First-principles data

- otherwise H-terminated Si(001)-2×1, band of the Ge-H stretch of GeH2 bonded to two Si (the higher in wavenumber of 2 such; one mode per cell) at the reacting site before the step Cl* + H* → HCl(g) (with both atoms from the first of two neighbouring top atoms that aren't dimerised (SiH-Cl and GeH-H); each site atom also has an outer H), cell covering 2.4 square nanometres: PBEsol harmonic wavenumber 2074 cm-1
- a free-standing (110) film of 6 cation layers cut from tetragonal (P42/nmc) ZrO2, indexed on a 3.6 × 3.6 × 5.2 Å cell, with 1 × (O added as a peroxide) on each face per 26 Å² cell: r2SCAN on r2SCAN+rVV10 geometries (remark: not checked against measurements; it may have no barrier to the lower form; only metastable) surface energy (mean of both faces, relative to the crystal and free O2 at 0 K) 1.80 J/m², energy relative to the bulk monoclinic (P21/c) phase and free O2 at 0 K 575.9 meV per cation, energy change from the bare film (per O added as a peroxide, taking up O2, negative if favorable) -0.118 eV, magnitude of the difference between its faces' vacuum levels 0.00 eV
- gaseous Ba(C12H26O6)(hfac)2 (C12H26O6 has SMILES COCCOCCOCCOCCOCCOC), from the crystal with space group C2/c, 4 formula units per primitive cell: rev-vdW-DF2 dipole moment 0.36 D, mean Ba-O bond length 2.820 Å
- Al(C₂H₅) on the mixed aluminum/iridium-terminated IrAl (110) surface: RPBE//rev-vdW-DF2 (remark: the same calculation in rev-vdW-DF2 missed its lab check) formation energy (against Al(s), CH4(g) and H2(g)) -0.06 eV
- cleavage of the acetylacetonate ligand from adsorbed Al(C₂H₅)(acac) on Al/Ni-terminated NiAl(110) (both fragments remaining adsorbed), acac: acetylacetonate: rev-vdW-DF2 (remark: this method puts whole depositions too far uphill) reaction energy (each species adsorbed separately) 0.85 eV
- amorphous Ga-Zn-O with Ga:Zn = 1:1, Zn atom (bonded to 4 O; 3.91 Å from the defect) at an O vacancy (charge 0; the missing O was bonded to 1 Ga and 3 Zn; nearest metals Ga at 1.6 Å, Zn at 1.8 Å, Zn at 2.5 Å, Zn at 2.7 Å and Ga at 3.6 Å): LAK on r2SCAN geometries (remark: such values missed their lab check; a learned potential made the glass) quadrupole coupling C_Q of ⁶⁷Zn -22.0 MHz
- methylated a-SiO₂ slab modeling SiOCH, bearing 2.8 Si-CH₃ groups and 1.4 OH groups per nm², bis(ethylcyclopentadienyl)ruthenium adsorbed on a full inhibitor layer of bis(dimethylamino)dimethylsilane (bound by SiMe2(NMe2)2 + H* → SiC4H12N* + C2H7N; 0.7 per nm²), cell footprint 1.45 nm²: transition-state theory on optB88-vdW//r2SCAN+rVV10 (remark: not checked against measurements; one patch of a glass that a learned potential made; the slab may have a lower form; with estimated vibrations) Arrhenius activation energy of molecular desorption (250 °C) 0.91 eV, log10 of the rate constant of molecular desorption in s⁻¹ (150 °C) 7.3, log10 of the rate constant of molecular desorption in s⁻¹ (250 °C) 9.4, log10 of the rate constant of molecular desorption in s⁻¹ (350 °C) 10.8
- gas-phase reaction e + TiHCl → TiH + Cl⁺ + 2e: ωB97M-V//ωB97X-D3(BJ) (remark: not checked against measurements) thermochemical threshold energy at 0 K 17.89 eV
- NH2 adsorbed on Ir(111) precovered with 1.2 (EtCp) per nm², 1.61 nm² cell: rev-vdW-DF2 net Bader charge on the adsorbate -0.23 e, work function change on adsorption -0.24 eV, highest harmonic wavenumber of the adsorbate 3425 cm-1
- wurtzite ZnO with 50% Cd on the cation sublattice, zero stress, single Zn₂₄Cd₂₄O₄₈ SQS, monodomain state: r2SCAN+rVV10 (remark: not checked against measurements; the gap is narrow, which makes responses unsure) elastic constant C11 164 GPa, elastic constant C12 118 GPa, elastic constant C13 106 GPa, elastic constant C33 146 GPa, elastic constant C44 24 GPa
- cobalt disilicide (CoSi₂), (112) face, CaF2 type, unreconstructed, vicinal of (111), intact Si-Co-Si terrace layer, lowest-energy edge (PBEsol, midpoint μ), min. CN = 5 at Si, ΔN_Si = +1 per period vs. bulk + terraces: LDA on rescaled PBEsol geometries (remark: not checked against measurements) work function 4.95 eV
- gaseous RhF5⁻, doublet, anion of: rhodium pentafluoride: ωB97X-D3(BJ) zero-point energy 0.285 eV, lowest harmonic wavenumber 167 cm-1, highest harmonic wavenumber 676 cm-1